Within r2SCAN, monoclinic Ca7(CN2)3F8 (C2/m, #12) is found to have a high-frequency dielectric constant ε_∞ (r2SCAN) of 2.68.